DFT results

Within rev-vdW-DF2, the band of the torsion of OH bonded to Si (mixed with the bend of OH bonded to Si and Ta; torsion of OH bonded to Ta; the lower in wavenumber of 2 such; 2 modes per cell) at the reacting site before the step Ta-O-H* + HfCl4 → Ta-O-HfCl3* + HCl (earlier: TaCl5 binds at O-H and loses Cl as HCl, then H2O replaces the grafted group's Cl with OH, releasing HCl (four times)) on α-cristobalite SiO2(101) slab bearing 4.9 single silanols (≡Si-OH) per square nanometer of surface (lateral cell size 1.6 nm²) (remark: such values missed their lab check in r2SCAN+rVV10; less sure, as it couples to atoms that were held) is found to have an intensity-weighted ⟨ν̃_harm⟩ of 570 1/cm.